Computed values

compound, symmetry, system, functional, first-inflection energy of the nitrogen K absorption edge with a full 1s core hole [eV], position of the first N K-edge XANES peak (full core hole) [eV], full-core-hole (FCH) N 1s photoabsorption cross section at the lowest-energy peak [Mb], energy of the strongest N K-edge peak (full core hole) [eV]
Hf2 N1 O1, "P-3m1, trigonal", "element: N, hole: whole", "r²SCAN, with a whole hole", 397.7, 401.69, 1.821, 401.7
N3 Sc1 Ti2, "P-3m1, trigonal", "element: N, hole: whole", "r²SCAN, with a whole hole", 397.4, 398.8, 1.507, 398.8